Calculated properties

| compound | case | theory | remark | longitudinal surface stress along the 13.39 Å edge of the surface cell (negative if compressive) [N/m] | tension-positive surface stress at right angles to the cell's 13.39 Å side [N/m] | shear surface stress along the 13.39 Å cell edge (absolute value) [N/m] |
|---|---|---|---|---|---|---|
| unsupported 6-cation-layer HfO2 (-111) slab cleaved from the monoclinic P21/c phase | 2×1 cell, bare | r2SCAN+rVV10 | not checked against measurements | 3.92 | 2.43 | 0.11 |